Computed values

Crystal	System	Functional	Remark	Result
aqueous cleavage of the Sn-O bond of Sn(CH3)(OH)2-OSn(OH)2CH3 (a cluster model of a tin-oxo resist) by F⁻	3 further explicit waters, etchant at 1 mol/L, a path on which the metal first binds the new group	PBE0-D3(BJ)/SMD//B3LYP-D4	this method missed its lab check; includes the metal's uptake of water; the metal may hold too few waters; forms with a further bridge, which can be much lower, were left out	free energy of the pre-reaction complex with respect to the isolated reactants at 25 °C 7.1 kJ mol⁻¹; free energy of the product complex with respect to the isolated reactants at 25 °C -5.1 kJ mol⁻¹
aqueous cleavage of the Si-O bond of SiF-O at a corner of the cube Si8O12, whose other corners bear H (a cluster model of SiO2) by acid hydrolysis with H3O⁺	3 further explicit waters, etchant at 1 mol/L, associative path	r2SCAN-D4/SMD//B3LYP-D4	this method missed its lab check; probably too high, as the hydronium must stay beside the bond	free energy of the pre-reaction complex with respect to the isolated reactants at 25 °C 39.9 kJ mol⁻¹; ΔG of TS1 for Si-O bond formation at 25 °C with respect to the separate reactants 102.3 kJ mol⁻¹; ΔG(separated reactants → intermediate adduct) at 25 °C 96.8 kJ mol⁻¹; ΔG‡ of TS2 (Si–O scission with 2 H transfers, 25 °C) measured from the separated reactants 100.0 kJ mol⁻¹; free energy of the product complex with respect to the isolated reactants at 25 °C 39.5 kJ mol⁻¹
oxidative attack of H2O2 on the In–As bond of the In(OH)2(H2O)–AsH2 cluster model of InAs in water	6 further explicit waters, etchant at 1 mol/L, multistep oxidation	LC-ωPBE-D3(BJ)/SMD//B3LYP-D4	this method missed its lab check; includes the metal's uptake of water; the metal may hold too few waters	free energy of the pre-reaction complex with respect to the isolated reactants at 25 °C -27.0 kJ mol⁻¹; ΔG(separated reactants → TS1) for In-O formation with 2 H transfers at 25 °C 13.8 kJ mol⁻¹; Gibbs energy with respect to the infinitely separated reactants of the intermediate with the bond intact and a new group other than water coordinated to the metal at 25 °C -12.1 kJ mol⁻¹; Gibbs free energy of TS2 (As–O bond formation, In–As and O–O bond cleavage, H transfer) relative to the separated reactants at 25 °C 126.9 kJ mol⁻¹; free energy of the product complex with respect to the isolated reactants at 25 °C -291.4 kJ mol⁻¹
aqueous-phase Si–O bond scission by H3PO4 + H3O⁺ in the SiO2 model cluster Si(OSiH3)3-OH	3 further explicit waters, etchant at 1 mol/L, its parts already together, associative path	r2SCAN-D4/SMD//B3LYP-D4	this method missed its lab check	free energy of the pre-reaction complex with respect to the isolated reactants at 25 °C 28.1 kJ mol⁻¹; ΔG_TS1 referenced to the separate reactants (Si–O bond making and H transfer, T = 25 °C) 67.8 kJ mol⁻¹; ΔG(separated reactants → intermediate adduct) at 25 °C 67.3 kJ mol⁻¹; free energy of the product complex with respect to the isolated reactants at 25 °C 16.9 kJ mol⁻¹
Ge-H bond cleavage of cluster GeH(SiH3)2-H (SiGe model) by H2O(aq) helped by NH3	3 further explicit waters, etchant at 1 mol/L, direct path with no adduct	LC-ωPBE-D3(BJ)/SMD//B3LYP-D4	this method missed its lab check	free energy of the pre-reaction complex with respect to the isolated reactants at 25 °C 27.5 kJ mol⁻¹; relative Gibbs free energy of the TS for Ge–O formation, Ge–H cleavage and H transfer at 25 °C (separated reactants = 0) 144.9 kJ mol⁻¹; free energy of the product complex with respect to the isolated reactants at 25 °C 33.7 kJ mol⁻¹
the aqueous cleavage of the Si-H bond of SiF3-H by F⁻ with NH4⁺	3 further explicit waters, etchant at 1 mol/L, its parts already together, associative path	ωB97M-V/SMD//B3LYP-D4	this method missed its lab check	free energy of the pre-reaction complex with respect to the isolated reactants at 25 °C 29.6 kJ mol⁻¹; ΔG(INT1, adduct) at 25 °C relative to separated reactants -31.8 kJ mol⁻¹; ΔG(separated reactants → transition state 2) for forming the Si–O bond at 25 °C -15.3 kJ mol⁻¹; free energy of intermediate 2 (an adduct) with respect to the isolated reactants at 25 °C -19.2 kJ mol⁻¹; Gibbs energy of the third transition state relative to the separated reactants (Si-H breaks and 3 H transfers, 25 °C) 35.9 kJ/mol; free energy of the product complex with respect to the isolated reactants at 25 °C -118.0 kJ mol⁻¹
the aqueous cleavage of the In-N bond of InF2(H2O)-NHIn(OH)2(H2O) (a cluster model of InN) by HCl	3 further explicit waters, etchant at 1 mol/L, its parts already together, a path on which the metal first binds the new group	ωB97M-V/SMD//B3LYP-D4	this method missed its lab check; includes the metal's uptake of water; the metal may hold too few waters; forms with a further bridge, which can be much lower, were left out	free energy of the pre-reaction complex with respect to the isolated reactants at 25 °C -104.0 kJ mol⁻¹; ΔG of TS1 for In-Cl bond formation at 25 °C with respect to the separate reactants -84.0 kJ mol⁻¹; Gibbs energy with respect to the infinitely separated reactants of the intermediate with the bond intact and a new group other than water coordinated to the metal at 25 °C -127.6 kJ mol⁻¹; free energy of the second transition state (In–N bond breaking and hydrogen transfer) with respect to the isolated reactants at 25 °C -51.9 kJ mol⁻¹; free energy of the product complex with respect to the isolated reactants at 25 °C -126.9 kJ mol⁻¹
hydrolysis of the Si–Ge bond in the SiGe cluster model Si(OH)3-Ge(GeH3)3 by H2O in aqueous solution	3 further explicit waters, in pure water, associative path	r2SCAN-D4/SMD//B3LYP-D4	this method missed its lab check	free energy of the pre-reaction complex with respect to the isolated reactants at 25 °C -2.3 kJ mol⁻¹; ΔG of TS1 for Si-O bond formation at 25 °C with respect to the separate reactants 53.5 kJ mol⁻¹; ΔG(INT1, adduct) at 25 °C relative to separated reactants 46.1 kJ mol⁻¹; ΔG_TS2 relative to the free reactants (Si-Ge breaking, T = 25 °C) 54.8 kJ mol⁻¹; Gibbs free energy change at 25 °C from the separated reactants to the second intermediate, with the bond broken and a new group bonded to the central atom 28.9 kJ mol⁻¹; G_rel of the 3rd TS (H transfer, T = 25 °C, zero at separated reactants) 51.1 kJ mol⁻¹
cleavage of the Si–N bond in the silicon nitride model cluster Si(NH2)2(OH)-N(SiH3)2 by aqueous HF2⁻ in the presence of NH4⁺	3 further explicit waters, etchant at 1 mol/L, its parts already together, associative path	LC-ωPBE-D3(BJ)/SMD//B3LYP-D4	this method missed its lab check	free energy of the pre-reaction complex with respect to the isolated reactants at 25 °C 1.3 kJ mol⁻¹; ΔG of TS1 for Si-F bond formation at 25 °C with respect to the separate reactants 30.2 kJ mol⁻¹; ΔG(INT1, adduct) at 25 °C relative to separated reactants -21.8 kJ mol⁻¹; ΔG(TS2, 2 H transfers) vs. separated reactants at 25 °C 20.7 kJ mol⁻¹; free energy of intermediate 2 (an adduct) with respect to the isolated reactants at 25 °C -23.8 kJ mol⁻¹; ΔG‡ for Si-F bond formation via TS3 measured from the separated reactants at 25 °C 18.0 kJ mol⁻¹
cleavage of the Si-N bond in Si(NH2)2(OH)-NH2 (Si3N4 cluster model) by aqueous HF in the presence of HCl	3 further explicit waters, etchant at 1 mol/L, its parts already together, associative path	r2SCAN-D4/SMD//B3LYP-D4	this method missed its lab check	free energy of the pre-reaction complex with respect to the isolated reactants at 25 °C -43.3 kJ mol⁻¹; ΔG of TS1 for Si-O bond formation at 25 °C with respect to the separate reactants -27.6 kJ mol⁻¹; ΔG(INT1, adduct) at 25 °C relative to separated reactants -64.0 kJ mol⁻¹; ΔG(TS2, 2 H transfers) vs. separated reactants at 25 °C -47.5 kJ mol⁻¹; free energy of intermediate 2 (an adduct) with respect to the isolated reactants at 25 °C -98.2 kJ mol⁻¹; ΔG‡ of TS3 (step with 2 H transfers) with respect to the separated reactants at 25 °C -89.6 kJ mol⁻¹
the aqueous cleavage of the Sn-O bond of Sn(OH)3-OSn(OH)3 (a cluster model of SnO2) by F⁻	no further explicit waters, etchant at 1 mol/L, a path on which the metal first binds the new group	LC-ωPBE-D3(BJ)/SMD//B3LYP-D4	this method missed its lab check; includes the metal's uptake of water; the metal may hold too few waters; with so few waters the separated reactants lie too high, so the etchant seems too reactive; forms with a further bridge, which can be much lower, were left out	free energy of the pre-reaction complex with respect to the isolated reactants at 25 °C -48.9 kJ mol⁻¹
aqueous reaction of H3PO4 with Ti(OH)3-NH2 (a model cluster for the oxidised surface of titanium nitride) that breaks the Ti–N bond	3 further explicit waters, etchant at 1 mol/L, a path on which the metal first binds the new group	LC-ωPBE-D3(BJ)/SMD//B3LYP-D4	this method missed its lab check; includes the metal's uptake of water; the metal may hold too few waters	free energy of the pre-reaction complex with respect to the isolated reactants at 25 °C -33.1 kJ mol⁻¹; Gibbs energy with respect to the infinitely separated reactants of the intermediate with the bond intact and a new group other than water coordinated to the metal at 25 °C -55.4 kJ mol⁻¹; free energy of the second transition state (Ti–N bond breaking and hydrogen transfer) with respect to the isolated reactants at 25 °C -8.2 kJ mol⁻¹; free energy of the product complex with respect to the isolated reactants at 25 °C -62.1 kJ mol⁻¹
the aqueous cleavage of the Ge-Si bond of GeH3-SiH3 (a cluster model of SiGe) by OH⁻ with N(CH3)4⁺	3 further explicit waters, etchant at 1 mol/L, its parts already together, direct path with no adduct	PBE0-D3(BJ)/SMD//B3LYP-D4	this method missed its lab check	free energy of the pre-reaction complex with respect to the isolated reactants at 25 °C 24.7 kJ mol⁻¹; free energy of activation for step 1 (Ge-Si bond rupture with Ge-O bond formation) relative to the separate reactants at 25 °C 104.7 kJ mol⁻¹; ΔG of the intermediate vs. separated reactants (bond broken, new group bound to the center, 25 °C) 96.6 kJ mol⁻¹; relative free energy of the second transition structure (H transfer) at 25 °C, with the sum of the isolated reactants set to zero 104.5 kJ mol⁻¹; free energy of the product complex with respect to the isolated reactants at 25 °C 27.8 kJ mol⁻¹
aqueous cleavage of the Si-P bond of SiH2(OH)-PH2 (a cluster model of phosphorus-doped silicon) by water (helped by H3PO4)	3 further explicit waters, etchant at 1 mol/L, associative path	r2SCAN-D4/SMD//B3LYP-D4	this method missed its lab check	free energy of the pre-reaction complex with respect to the isolated reactants at 25 °C 12.3 kJ mol⁻¹; ΔG_TS1 relative to infinitely separated reactants (transfer of 2 H), 25 °C 57.0 kJ mol⁻¹; Gibbs free energy change from the isolated reactants to the first intermediate, in which the bond remains intact, at 25 °C 50.1 kJ mol⁻¹; ΔG(separated reactants → transition state 2) for forming the Si–O bond at 25 °C 67.1 kJ mol⁻¹; free energy of intermediate 2 (an adduct) with respect to the isolated reactants at 25 °C 31.9 kJ mol⁻¹; free energy of the product complex with respect to the isolated reactants at 25 °C -48.9 kJ mol⁻¹
Si–H bond-breaking reaction of silicon with HF in aqueous media (cluster model: Si(SiH3)3–H)	no further explicit waters, etchant at 1 mol/L, direct path with no adduct	DLPNO-CCSD(T)/CBS//B3LYP-D4 plus ωB97M-V/SMD solvation	this method missed its lab check	free energy of the pre-reaction complex with respect to the isolated reactants at 25 °C 17.2 kJ mol⁻¹; relative Gibbs free energy of the TS for Si–F formation, Si–H cleavage and H transfer at 25 °C (separated reactants = 0) 190.5 kJ mol⁻¹; free energy of the product complex with respect to the isolated reactants at 25 °C -51.6 kJ mol⁻¹
the aqueous cleavage of the Al-N bond of AlCl2(H2O)-NH2 (a cluster model of AlN) by HCl	3 further explicit waters, etchant at 1 mol/L, its parts already together, a path on which the metal first binds the new group	ωB97M-V/C-PCM//B3LYP-D4	this method missed its lab check; includes the metal's uptake of water; the metal may hold too few waters	free energy of the pre-reaction complex with respect to the isolated reactants at 25 °C -59.8 kJ mol⁻¹; ΔG of TS1 for Al-Cl bond formation at 25 °C with respect to the separate reactants -15.4 kJ mol⁻¹; Gibbs energy with respect to the infinitely separated reactants of the intermediate with the bond intact and a new group other than water coordinated to the metal at 25 °C -39.1 kJ mol⁻¹; free energy of the second transition state (Al–N bond breaking and hydrogen transfer) with respect to the isolated reactants at 25 °C 24.1 kJ mol⁻¹; free energy of the product complex with respect to the isolated reactants at 25 °C -33.0 kJ mol⁻¹
the aqueous cleavage of the Si-O bond of Si(CH3)(OH)2-OSiH3 (a cluster model of a low-k organosilicate) by OH⁻	6 further explicit waters, etchant at 1 mol/L, associative path	ωB97M-V/C-PCM//B3LYP-D4	this method missed its lab check	free energy of the pre-reaction complex with respect to the isolated reactants at 25 °C -16.1 kJ mol⁻¹; ΔG of TS1 for Si-O bond formation at 25 °C with respect to the separate reactants 41.4 kJ mol⁻¹; ΔG(separated reactants → intermediate adduct) at 25 °C 23.2 kJ mol⁻¹; ΔG_TS2 relative to the free reactants (Si-O breaking, T = 25 °C) 39.6 kJ mol⁻¹; free energy of the product complex with respect to the isolated reactants at 25 °C -16.6 kJ mol⁻¹
wet-etch cleavage of the Hf–O bond of Hf(OH)3–OZr(OH)3 (doped/mixed HfO2 cluster model) by OH⁻(aq)	3 further explicit waters, etchant at 1 mol/L, hydrolysis	r2SCAN-D4/SMD//B3LYP-D4	this method missed its lab check; includes the metal's uptake of water; the metal may hold too few waters; forms with a further bridge, which can be much lower, were left out	free energy of the pre-reaction complex with respect to the isolated reactants at 25 °C -123.9 kJ mol⁻¹; G(TS) − ΣG(isolated reactants) for Hf–O bond cleavage at 25 °C -70.2 kJ mol⁻¹
HF2⁻-induced Ge–Ge cleavage of Ge(GeH3)(OH)2-GeH3 in water (cluster model for Ge)	no further explicit waters, etchant at 1 mol/L, associative path	PBE0-D3(BJ)/SMD//B3LYP-D4	this method missed its lab check; with so few waters the separated reactants lie too high, so the etchant seems too reactive	free energy of the pre-reaction complex with respect to the isolated reactants at 25 °C 4.2 kJ mol⁻¹; ΔG of TS1 for Ge-F bond formation at 25 °C with respect to the separate reactants 59.1 kJ mol⁻¹; ΔG(INT1, adduct) at 25 °C relative to separated reactants 30.7 kJ mol⁻¹; Gibbs free energy change at 25 °C from the separated reactants to the second intermediate, with the bond broken and a new group bonded to the central atom 96.0 kJ mol⁻¹; ΔG‡ of TS3 (step with 2 H transfers) with respect to the separated reactants at 25 °C 100.9 kJ mol⁻¹; free energy of the product complex with respect to the isolated reactants at 25 °C 0.5 kJ mol⁻¹
the aqueous cleavage of the Ge-O bond of Ge(OH)3-OH by H2O2 (keeping its O-O bond)	3 further explicit waters, etchant at 1 mol/L, associative path	ωB97M-V/C-PCM//B3LYP-D4	this method missed its lab check	free energy of the pre-reaction complex with respect to the isolated reactants at 25 °C 19.6 kJ mol⁻¹; G_rel of the 3rd intermediate (adduct, T = 25 °C, zero at isolated reactants) 33.7 kJ mol⁻¹
the aqueous cleavage of the B-O bond of B(OH)2-OPO(OH)2 (a cluster model of borophosphosilicate glass) by H3PO4	3 further explicit waters, etchant at 1 mol/L, associative path	ωB97M-V/C-PCM//B3LYP-D4	this method missed its lab check	free energy of the pre-reaction complex with respect to the isolated reactants at 25 °C 6.5 kJ mol⁻¹; ΔG(separated reactants → TS1) for B-O formation with 2 H transfers at 25 °C 11.1 kJ mol⁻¹; ΔG(INT1, adduct) at 25 °C relative to separated reactants -14.3 kJ mol⁻¹; relative free energy of the second transition structure (H transfer) at 25 °C, with the sum of the isolated reactants set to zero -7.6 kJ mol⁻¹; free energy of intermediate 2 (an adduct) with respect to the isolated reactants at 25 °C -16.1 kJ mol⁻¹; G(TS3, B-O breaking + H transfer) − G(separated reactants) at 25 °C 11.2 kJ mol⁻¹
cleavage of the Mo–O bond by aqueous OH⁻ in the MoO2(OH)-OMoO2OH cluster model of MoO3	no further explicit waters, etchant at 1 mol/L, hydrolysis	LC-ωPBE-D3(BJ)/SMD//B3LYP-D4	this method missed its lab check; includes the metal's uptake of water; the metal may hold too few waters; with so few waters the separated reactants lie too high, so the etchant seems too reactive; forms with a further bridge, which can be much lower, were left out	free energy of the pre-reaction complex with respect to the isolated reactants at 25 °C -137.1 kJ mol⁻¹; G(TS) − ΣG(isolated reactants) for Mo–O bond cleavage at 25 °C -115.0 kJ mol⁻¹; free energy of the product complex with respect to the isolated reactants at 25 °C -116.5 kJ mol⁻¹
the aqueous cleavage of the Si-O bond of Si(CH3)2-O in the ring Si(CH3)2O(SiH2O)3 (a cluster model of a low-k organosilicate) by HF	3 further explicit waters, etchant at 1 mol/L, associative path	ωB97M-V/SMD//B3LYP-D4	this method missed its lab check	free energy of the pre-reaction complex with respect to the isolated reactants at 25 °C 33.7 kJ mol⁻¹; ΔG(separated reactants → intermediate adduct) at 25 °C 95.3 kJ mol⁻¹; free energy of the product complex with respect to the isolated reactants at 25 °C 20.0 kJ mol⁻¹
aqueous oxidation of the Si-Si bond of SiH(OSiH3)(SiH3)-SiH3 (a cluster model of silicon's native oxide) by peracetic acid with HF	3 further explicit waters, etchant at 1 mol/L, its parts already together, multistep oxidation	PBE0-D3(BJ)/SMD//B3LYP-D4	this method missed its lab check	free energy of the pre-reaction complex with respect to the isolated reactants at 25 °C 21.2 kJ mol⁻¹; ΔG(separated reactants → TS1) for Si-O formation with 3 H transfers at 25 °C 81.5 kJ mol⁻¹; ΔG(separated reactants → intermediate adduct) at 25 °C 73.6 kJ mol⁻¹; Gibbs free energy of TS2 (Si–O formation, Si–Si and O–O cleavage, H transfer) relative to the separated reactants at 25 °C 81.8 kJ mol⁻¹; free energy of the product complex with respect to the isolated reactants at 25 °C -484.9 kJ mol⁻¹